Calculated properties

With r2SCAN, we obtain for a random alloy of TeO1.875S0.125 [P41212] a formation energy of -0.95 eV atom⁻¹.
Calculations on Li2C2O2N8·4H2O [P-1] with r2SCAN+rVV10 yield a formation energy of -0.60 eV atom⁻¹.
Calculations on a random solid solution of Y0.25Fe0.75Pd3 [Pm-3m] with r2SCAN yield a formation energy of -0.31 eV atom⁻¹.
Calculations on Bi6IrO12 [R-3] with r2SCAN yield a formation energy of -1.18 eV atom⁻¹.
With r2SCAN+U, we obtain for a random solid solution of LaSc0.375V0.625O3 [P21/c] a formation energy of -3.50 eV atom⁻¹.
With r2SCAN, we obtain for AgZn3InS5 [P1] a formation energy of -0.81 eV atom⁻¹.
Calculations on a random alloy of CuW0.75Mo0.25O4 [P-1] with r2SCAN yield a formation energy of -1.76 eV atom⁻¹.
Calculations on a random solid solution of Mn0.5Nb0.5NiP [Pnma] with r2SCAN yield a formation energy of -0.76 eV atom⁻¹.
With r2SCAN, we obtain for Ca3CoIrO6 [R-3c] a formation energy of -2.23 eV atom⁻¹.
Calculations on a random alloy of Ga0.625Cu0.375N [P63mc] with r2SCAN yield a formation energy of 0.05 eV atom⁻¹.
Calculations on a random solid solution of LaSc0.5Lu0.5O3 [Pnma] with r2SCAN yield a formation energy of -3.80 eV atom⁻¹.
With r2SCAN, we obtain for a random solid solution of Cu2ZnSiSe1.5S2.5 [Pmn21] a formation energy of -0.60 eV atom⁻¹.